{"formula": "gold indium sulfide AuInS₂", "sg": "Pccm, no. 49", "xc": "r²SCAN+rVV10", "electron m* (∥ c) [m0]": 0.23, "electron effective mass along b [m0]": 0.27, "electron effective mass m_e* along the a direction [m0]": 1.0}
{"formula": "barium tin oxide BaSn₂O₃", "sg": "Imma, no. 74", "xc": "r²SCAN", "electron effective mass m_e* along the a direction [m0]": 0.16, "electron m* (∥ c) [m0]": 0.43, "electron effective mass along b [m0]": 7.3}
{"formula": "C₃H₉Br₂N", "sg": "P2₁/c, no. 14", "xc": "r²SCAN+rVV10", "electron effective mass along b [m0]": 2.2, "electron effective mass at 17° from the normal to the bc plane [m0]": 3.2, "effective mass of electrons at an angle of 17° to the crystallographic c axis [m0]": 5.4}
{"formula": "Ra₂SbI", "sg": "R3̄m, no. 166", "xc": "r²SCAN+rVV10", "in-plane (ab) electron effective mass [m0]": 0.43, "electron m* (∥ c) [m0]": 0.41}
{"formula": "CsKHfSe3", "sg": "C2/c", "xc": "r²SCAN+rVV10", "electron effective mass along a direction 10° from [101̄] [m0]": 0.92, "electron effective mass along a direction 6° from [101] [m0]": 2.3, "electron effective mass along b [m0]": 2.5}
{"formula": "BaSrSn", "sg": "Pnma", "xc": "r²SCAN", "electron effective mass m_e* along the a direction [m0]": 0.29, "electron m* (∥ c) [m0]": 0.31, "electron effective mass along b [m0]": 0.42}
{"formula": "Th(AsO₄)F", "sg": "C2/m, no. 12", "xc": "r²SCAN", "electron effective mass along b [m0]": 1.2, "effective electron mass along c* [m0]": 1.2, "electron effective mass m_e* along the a direction [m0]": 1.9}
{"formula": "sodium titanium fluoride Na₂TiF₆", "sg": "P321, no. 150", "xc": "r²SCAN", "electron m* (∥ c) [m0]": 37}
{"formula": "C₄H₁₄O₆P₂Sn", "sg": "P2₁/c, no. 14", "xc": "r²SCAN+rVV10", "electron effective mass at 10° from the normal to the bc plane [m0]": 1.2, "effective mass of electrons at an angle of 10° to the crystallographic c axis [m0]": 1.8, "electron effective mass along b [m0]": 3.3}
{"formula": "silver tantalum fluoride AgTaF₆", "sg": "P3̄1c, no. 163", "xc": "r²SCAN", "in-plane (ab) electron effective mass [m0]": 4.9, "electron m* (∥ c) [m0]": 3.8}
{"formula": "holmium tungsten oxide Ho₆WO₁₂", "sg": "R3̄, no. 148", "xc": "r²SCAN", "in-plane (ab) electron effective mass [m0]": 12, "electron m* (∥ c) [m0]": 4.3}
{"formula": "Na₂Tl₂OBr₂", "sg": "I4/mmm, no. 139", "xc": "r²SCAN+rVV10", "in-plane (ab) electron effective mass [m0]": 0.43, "electron m* (∥ c) [m0]": 1.3}
{"formula": "Ba13Sn8Si6As22", "sg": "I-42m", "xc": "r²SCAN+rVV10", "in-plane (ab) electron effective mass [m0]": 1.0, "electron m* (∥ c) [m0]": 0.65}
{"formula": "ZrBrCl₂", "sg": "Amm2, no. 38", "xc": "r²SCAN+rVV10", "electron effective mass along b [m0]": 1.3, "electron m* (∥ c) [m0]": 2.7, "electron effective mass m_e* along the a direction [m0]": 6.1}
{"formula": "AgAu₂PS₄", "sg": "I222, no. 23", "xc": "r²SCAN+rVV10", "electron effective mass m_e* along the a direction [m0]": 0.51, "electron effective mass along b [m0]": 0.60, "electron m* (∥ c) [m0]": 0.61}
{"formula": "Ca4SnTe5", "sg": "I4/mmm", "xc": "r²SCAN+rVV10", "in-plane (ab) electron effective mass [m0]": 0.13}
{"formula": "Bi₂SbS₄I", "sg": "C2/m, no. 12", "xc": "r²SCAN+rVV10", "electron effective mass along b [m0]": 0.14, "electron effective mass m_e* along the a direction [m0]": 0.18, "effective electron mass along c* [m0]": 0.65}
{"formula": "sodium thallium silver fluoride NaTl₂AgF₆", "sg": "R3, no. 146", "xc": "r²SCAN", "in-plane (ab) electron effective mass [m0]": 1.1, "electron m* (∥ c) [m0]": 1.6}
{"formula": "NaV₂SbO₈", "sg": "C2/m, no. 12", "xc": "r²SCAN", "electron effective mass along b [m0]": 1.1, "effective electron mass along a* [m0]": 5.9, "electron m* (∥ c) [m0]": 28}
{"formula": "Ca4Ta2O9", "sg": "P-3c1", "xc": "r²SCAN", "in-plane (ab) electron effective mass [m0]": 7.8, "electron m* (∥ c) [m0]": 3.5}
{"formula": "sodium cadmium fluoride NaCdF₄", "sg": "P2₁/c, no. 14", "xc": "r²SCAN", "effective mass of electrons at an angle of 5° to the crystallographic c axis [m0]": 1.9, "electron effective mass along b [m0]": 5.1, "electron effective mass at 5° from the normal to the bc plane [m0]": 13}
{"formula": "beryllium iron fluoride Be₂FeF₆", "sg": "C2/c, no. 15", "xc": "r²SCAN+U", "electron m* (∥ c) [m0]": 29}
{"formula": "sodium silver zirconium selenide Na₃AgZr₂Se₆", "sg": "C2/m, no. 12", "xc": "r²SCAN", "electron effective mass along b [m0]": 0.68, "electron effective mass along a direction 17° from [101] [m0]": 0.74, "electron effective mass along a direction 15° from [101̄] [m0]": 1.7}
{"formula": "MnBrCl₂", "sg": "C2/m, no. 12", "xc": "r²SCAN+U+rVV10", "electron m* at 21° relative to the a–b plane normal [m0]": 1.1, "electron effective mass along b [m0]": 2.2, "electron effective mass along a direction 19° from [101̄] [m0]": 35}
{"formula": "Ba3Sr2Si2N6", "sg": "C2/c", "xc": "r²SCAN", "electron effective mass along a direction 8° from [101̄] [m0]": 0.50, "electron effective mass along a direction 8° from [101] [m0]": 0.55, "electron effective mass along b [m0]": 0.67}
{"formula": "NiMoO(PO4)2", "sg": "Pnma", "xc": "r²SCAN+U", "electron effective mass along b [m0]": 1.6, "electron effective mass m_e* along the a direction [m0]": 15, "electron m* (∥ c) [m0]": 44}
{"formula": "barium lead oxide BaPbO₂", "sg": "P2₁/c, no. 14", "xc": "r²SCAN", "effective mass of electrons at an angle of 4° to the crystallographic c axis [m0]": 0.30, "electron effective mass along b [m0]": 0.32, "electron effective mass at 4° from the normal to the bc plane [m0]": 3.5}
{"formula": "thallium indium bromide TlIn₃Br₄", "sg": "Cmmm, no. 65", "xc": "r²SCAN+rVV10", "electron effective mass m_e* along the a direction [m0]": 0.29, "electron m* (∥ c) [m0]": 0.30, "electron effective mass along b [m0]": 0.31}
{"formula": "KTlCl4", "sg": "I41/a", "xc": "r²SCAN+rVV10", "in-plane (ab) electron effective mass [m0]": 0.67, "electron m* (∥ c) [m0]": 0.91}
{"formula": "Pb(OH)Cl", "sg": "Pnma, no. 62", "xc": "r²SCAN", "electron effective mass along b [m0]": 0.53, "electron effective mass m_e* along the a direction [m0]": 1.1, "electron m* (∥ c) [m0]": 3.0}
{"formula": "Cs2Sn(IO3)6", "sg": "R-3", "xc": "r²SCAN", "in-plane (ab) electron effective mass [m0]": 1.2, "electron m* (∥ c) [m0]": 2.3}
{"formula": "potassium sodium hydride K₃NaH₄", "sg": "Cmmm, no. 65", "xc": "r²SCAN", "electron effective mass m_e* along the a direction [m0]": 0.45, "electron effective mass along b [m0]": 0.53, "electron m* (∥ c) [m0]": 0.65}